Calculated properties

low-density amorphous InGaZnO₄ (4.75 g/cm³), H atom (neighbours Zn at 1.74 Å (which has 3 O), In at 1.77 Å (3 O); nearest O at 2.77 and 3.02 Å) at an O vacancy holding one H (charge +1; as H on metal; the missing O was bonded to 1 In, 1 Ga and 1 Zn; nearest metals In at 2.0 Å, Zn at 2.0 Å, Ga at 3.4 Å, In at 3.6 Å and Zn at 4.1 Å); DFT-r2SCAN (remark: such values missed their lab check, which had only other elements; a learned potential made the glass); NQCC C_Q for ²H: 0.073 MHz; EFG tensor asymmetry: 0.20